DFT results

| formula | case | method | remark | result |
|---|---|---|---|---|
| hydroxylated (001) surface of monoclinic HfO2 with 7.6 bridging OH groups per nm² | C atom (bonded to H, 2 C and Hf) of intact adsorbed HfCp(NMe2)3, 0.95 nm⁻² coverage | PBEsol ΔSCF on r2SCAN+rVV10 geometries | not checked against measurements; partly dissociated, with a bond stretched by over 18%; at best metastable, as a reacted form is lower | C 1s XPS chemical shift vs. C bonded to H, 2 C and Hf in the free HfCp(NMe2)3 molecule -1.32 eV |
| (101) surface of α-cristobalite SiO2 with a single-silanol density of 4.9 nm⁻² | C atom (in C7H9MgO3; bonded to H, O and 2 C) of the adsorbed product of the step O-Mg(EtCp)* + O3 → O-Mg(EtCpO3)* (earlier: Mg(EtCp)2 binds at O-H and loses EtCp as EtCpH), 0.61 nm⁻² coverage | r2SCAN ΔSCF on r2SCAN+rVV10 geometries | not checked against measurements; the product may have lower forms | core-level C 1s binding-energy shift (relative to C bonded to H, 2 C and Mg in gaseous Mg(EtCp)2, C-C 1.42 Å, C-Mg 2.32 Å) 1.58 eV; initial-state part of the C 1s shift (relative to C bonded to H, 2 C and Mg in gaseous Mg(EtCp)2, C-C 1.42 Å, C-Mg 2.32 Å) 1.76 eV; final-state (screening) part of the C 1s shift (relative to C bonded to H, 2 C and Mg in gaseous Mg(EtCp)2, C-C 1.42 Å, C-Mg 2.32 Å) -0.18 eV |